## GaCl3/NH-terminated TiN(111), NH filling the next N layer, 1.08 intact molecules per nm²
rev-vdW-DF2 results
remark: an idealized termination
shortest bond length between an Ga atom of the adsorbate and an N atom of the surface: 1.97 Å

## a-SiO2 (4.1 OH/nm²), reaction O-H* + HfCp2Me2 → O-Hf(C5H5)2Me* + CH4 (HfCp2Me2 = bis(cyclopentadienyl)dimethylhafnium) at a full inhibitor layer of butylphosphonic acid (bound by BuPO3H2 + OH* → PC4H10O3* + H2O; 3.4 per nm²), in-plane cell area 1.45 nm², pressure of the gas 10 Pa
transition-state theory on rev-vdW-DF2//r2SCAN+rVV10 results
remark: not checked against measurements; from a constrained structure, not a true saddle; one patch of a glass that a learned potential made; the slab has a lower form; with estimated vibrations
log10(k/s⁻¹) from the adsorbed state at 250 °C: -21.8